With r²SCAN, we obtain for P substituting for W at the (103)[010] symmetric tilt grain boundary in C11b WSi2 (substituting for W on the boundary plane, one solute atom per 1.00 nm²) (remark: not checked against measurements) a segregation energy relative to a substitutional site in bulk WSi$_{2}$ (negative = favorable segregation) of -0.91 eV.